Computed values

formula & space group & system & theory & remark & calculated band gap [eV] & observed \\
\hline
Ti2ZrS4Se2 & #156 & (0001) plane strained biaxially by +0.5% & r²SCAN+D3(BJ) & doubtful: the gap is so narrow that the bands may be crossed or inverted & 0.1 & - \\
In2SbN & P-4m2 & - & HISS & - & 0.0 & - \\
Cs2ZnGeTe4 & #121 & at the lattice parameters of Cs2ZnSnTe4 & WC & - & 0.8 & - \\
Ga2TeS4 & #12 & - & HSE06+D3(BJ) & - & 2.1 & - \\
Mg2BeZnS4 & #160 & - & r²SCAN0 & - & 5.0 & - \\
NbNiCuAl & #186 & at the lattice parameters of ZrNiCuAl & rVV10 & - & 0.0 & - \\
ordered Rb0.5K0.5LiSe & #99 & ε_biax = +3% in the (110) plane, all other strains zero & DFT (r2SCAN) & - & 2.8 & - \\
Ta3Mn2 & #166 & - & hybrid DFT (HSE06) & - & 0.0 & - \\
Pb4HgSSe4 & #160 & - & hybrid DFT (HSE06) & - & 1.2 & - \\
TiNb2Al2 & #127 & at the lattice parameters of TiMo2Al2 & hybrid DFT (HSE06) & - & 0.0 & - \\
ordered Mg0.5Cd0.5Te & #160 & uniaxially strained by -3% along [0001] & DFT (LDA) & - & 1.0 & - \\
rock-salt MgSe & Fm-3m & - & hybrid DFT (HSE06) & - & 2.6 & MgSe (zinc blende, F-43m): band gap = 4.05 eV (300 K) \\